DFT results

Formula  Case  Theory  Remark  Result
HfZrO4  neutral O vacancy (on the site with bonds of Zr 2.03, Hf 2.13, Zr 2.16 Å), ordered ferroelectric, charge 0  RPA+ on HSE06's orbitals  this method missed its lab check  E_form vs. ½ O2(g) 6.79 eV
HfO2  neutral O vacancy (on the site with bonds of Hf 2.12, Hf 2.14, Hf 2.23, Hf 2.24 Å), polar orthorhombic, charge 0  r²SCAN  this method missed its lab check  E_form vs. ½ O2(g) 6.57 eV
CsCl-type cesium iodide  neutral I vacancy (VI), q = 0, unpaired electrons: 1  RPA+ on HSE06's orbitals  this method missed its lab check  E_form vs. ½ I2(g) 4.26 eV